Computed values

Crystal; Case; Method; Remark; ⟨dM–O⟩ for surface μ_4-O [Å]; Mean QTAIM charge of surface O with 4 nearest-neighbour cations [e]
freestanding (010)-oriented ZrO2 thin film 2 cation layers thick, cut from the ferroelectric orthorhombic Pca2_1 phase; polar axis along c, clean surfaces; r2SCAN+rVV10; "not checked against measurements; it may have no barrier to the lower form; only metastable"; 2.20; -1.35